First-principles data

PBEsol+DMFT gives the point defect V_Fe^{×} in Fe2CaBa3O9 in P-3m1 (30-atom supercell) a maximum dynamically screened moment of a d shell in the paramagnetic state of 2.909 Bohr magnetons and a maximum short-time (τ = 0) d-shell moment of 3.170 Bohr magnetons.

DFT-LDA gives the point defect Fe_Mn in Mn2SCl2 in C2/m (1/12 substitution) a net spin magnetization integrated over the cell of 1 Bohr magnetons and a largest single-site spin moment (m_max) of 4.391 Bohr magnetons.

DFT-LDA predicts that a free-standing 2D crystal of SnWS4 in C2/m (number of layers: 4) (remark: doubtful) has an E_vac − E_F of 6.13 eV.

r²SCAN predicts that the point defect Ga_In in In3Pd3Mg in R-3m (1/12 substitution) has a lattice constant a of 9.074 Å, a lattice parameter c of 5.525 Å, an average bond length at the dopant site (6 nearest neighbors) of 2.662 Å and a per-atom volume change ΔV/V_0 of -1.171 %.

HSE gives the (11-20) surface of Co3Ni2Ag in P-6m2 (7.6 Å film) (remark: doubtful: the cells may be in different spin or electronic states, so their differences needn't come from the stated change) an E_vac − E_F of 4.11 eV.

r²SCAN predicts that AlGaScN3 in Cmc21 has a lattice constant a of 3.261 Å, a unit-cell edge length b of 17.32 Å and a lattice parameter c of 5.047 Å.

SevenNet-0 (machine-learned potential) gives Ba2MnCrP4O14 in P1 a S-wave velocity of the polycrystalline material of 2.259 km/s and a Θ_D (elastic) of 312.9 K.

r²SCAN predicts that a (0001)-oriented surface of NiGeO3 in R-3 (d_slab = 18.2 Å) has a valence band maximum below the vacuum level of 5.36 eV.

r²SCAN+rVV10 gives a sheet of TiGeTe6 in C2/m (2 layers) a valence band maximum below the vacuum level of 4.92 eV.

vdW-DF2 predicts that a (100)-oriented surface of Ni5O8 in C2/m (d_slab = 13.5 Å) (remark: not the ground state) has a valence band maximum below the vacuum level of 5.38 eV.

r²SCAN gives the point defect V_Ti^{×} (site 3 of 4) in AlCu3Ti4 in P4mm (relative to the pure elements, supercell of 32 atoms) an E_form of 2.88 eV.

HSE gives the point defect La_Ca (next to 6 As and 6 Cu) in Ni2Cu2Ca3As4 in P-3m1 (1/9 substitution) a substitution energy E_sub of -0.79 eV.

HISS gives the (101) surface of Co2PtAl3 in P4/mmm (10.7 Å film) (remark: doubtful: it includes the strain energy of another functional's geometry) a surface energy per unit area of 2.52 J m⁻².

r²SCAN0 gives the point defect P_O (site 1 of 4) in V5K3O14 in P31m (1/28 substitution) (remark: doubtful) a calculated largest gap near E_F of 1.850 eV.

r²SCAN+D3(BJ) predicts that Cl substituting for S (site 5 of 5) in HgZn5S5Se in P3m1 (1 in 20) (remark: doubtful) has a substitution energy E_sub of 1.54 eV.

GGA-PBEsol predicts that a (10-10)-oriented surface of PdGdSb in P63mc (d_slab = 15.8 Å) has an E_vac − E_F of 4.44 eV.

r²SCAN predicts that the point defect Au_Pb in Ti3PbO7 in P21/m (1/4 substitution) has a lattice constant a of 6.582 Å, a unit-cell edge length b of 3.765 Å, a lattice parameter c of 10.82 Å, an average bond length at the dopant site (5 nearest neighbors) of 2.275 Å and a per-atom volume change ΔV/V_0 of -0.544 %.

r²SCAN+D3(BJ) gives F substituting for O (next to 1 Mg and 3 Sn) in Mg3Sn2ZnO6 in Pm (1 in 24) a substitution energy E_sub of 0.20 eV.

DFT-LDA gives a free-standing 2D crystal of SiBiTe3 in R-3 (number of layers: 3) a hole eff. mass (directional harmonic avg.) of 0.685 m_e.

DFT-LDA gives WC-type NbN in P-6m2 an average DOS within approximately ±0.4 eV of the Fermi level of 0.164 states/eV per atom.

r²SCAN gives the (11-20) surface of Y2PdSe in R-3m (3.9 Å film) an E_vac − E_F of 3.43 eV.

HSE06+D3(BJ) gives the point defect In_Hf in Sn3HfS7Te in P3m1 (1/4 substitution) a substitution energy E_sub of 4.41 eV.

DD-r²SCANH gives Cd4SSe2Te in Amm2 a calculated largest gap near E_F of 1.363 eV and a calculated ε(lowest unoccupied) − ε(highest occupied) of 1.363 eV.

rVV10 gives PdRb2BrCl2I in Amm2 (remark: doubtful: it includes the strain energy of another functional's geometry) a formation energy of -1.43 eV atom⁻¹.